tetragonal SnTiO$_3$ was studied in HSE06 (remark: or more), where its minimum same-k energy spacing between the topmost valence band and the next near the valence band maximum in HSE06 equals 3.00 eV.
Within r2SCAN, the (011) PdCoNaO$_4$ surface (space group No. 74) (without spin polarization) is found to have a surface energy γ of 1.6 J m-2.
CdSb$_2$ (space group No. 98) (temperature: 300, bands: hse06, doping: 19) was studied in Boltzmann transport with scattering in proportion to the density of states (r2SCAN's bands fitted to HSE06's, with spin-orbit coupling), where its S (n$_e$ = 10¹⁹ cm⁻³, T = 300 K, τ⁻¹ ∝ DOS) equals -64 uV/K and its thermopower at 300 K for 10¹⁹ cm⁻³ hole doping with a scattering rate proportional to the density of states equals 84 uV/K.
Within r2SCAN+rVV10, NiZrGe half-Heusler is found to have a density ρ of 7.42 g/cc, an energy relative to competing phases of -82 meV per atom and an atomization energy per atom of 5.85 eV/atom.
SnAl$_2$O$_5$ (space group No. 12) (temperature: 300, grain: 20) was studied in Boltzmann equation in PET-MAD, on a structure that the potential relaxed and DFT didn't, where its mean phonon thermal conductivity κ$_{ph}$ at 300 K and 20 nm grain size from the Boltzmann transport equation with a machine-learned interatomic potential equals 5.11 W/m-K.
ScAl5N5 (space group P3m1) was studied in r2SCAN, from the optical spectrum, where its intraband plasma frequency equals 2.19 eV.
Within r2SCAN+U, Cu$_{10}$SrO$_6$ (space group No. 52) (temperature: 300) is found to have a lattice thermal conductivity along the most conductive direction at 300 K (BTE, r2SCAN+U) of 1.46 W/m-K, a r2SCAN+U BTE mean phonon thermal conductivity at 300 K neglecting phonon-isotope scattering of 1.20 W/m-K, a four-phonon contribution to the total scattering rate of heat-carrying phonons at 300 K (BTE, r2SCAN+U) of 16.3 %, a r2SCAN+U BTE phonon MFP at 50% thermal conductivity accumulation at 300 K of 11.6 nm, a κ$_{ph}$,a (300 K, r2SCAN+U BTE) of 0.96 W/m-K and a κ$_{lat}$,b (300 K, BTE, r²SCAN+U) of 1.46 W/m-K.
CdHgTl2Li2S4 (space group No. 115) was studied in r2SCAN, where its formation enthalpy equals -0.7 eV/atom.